DFT results

compound	symmetry	system	functional	DOS within ~0.2 eV of EF [states/eV per atom]
Ta4VMo	-	(110) film, about 9 Å thick, with Nb for the outermost V	HSE06	0.773
Mg4Pt2Ga3	-	slab cut parallel to the (100) plane, ~14 Å thick, indexed on the ordered crystal's axes	HSE06	0.191
Ti2Pd3	Cmcm	(1 0 0) slab, film thickness 21.1 Å	vdW-DF2	1.166
ScZrRuGa	P4mm	(1 1 0) slab, film thickness 6.9 Å	rev-vdW-DF2	0.845